First-principles data

r2SCAN predicts that Si vacancy in WSi2 (I4/mmm) (remark: this method missed its lab check on diffusion in compounds) has a migration barrier in the basal plane of 0.67 eV and an activation energy for migration along [001] of 1.29 eV.
r2SCAN gives calcium diffusion via vacancies in vanadium(III) nitride (VN) (P6̄m2) (on V's site, paired with a vacancy of V) (remark: not checked against measurements; a structure wasn't relaxed in its final electronic state; activation energies built on it missed their lab check) an Em in the (001) plane of 2.53 eV, an upper bound on the 3D migration barrier of 2.89 eV and a highest saddle-point energy for solute jumps, relative to the most stable solute–vacancy pair of 0.68 eV.